DFT results

formula  space group  system  functional  surface energy relative to the bulk and H2 molecules [J/m²]
ordered Sn<sub>0.5</sub>Ge<sub>0.5</sub>  Pmna  (100) facet, film thickness: 4.3 Å, termination: H  PBEsol  0.366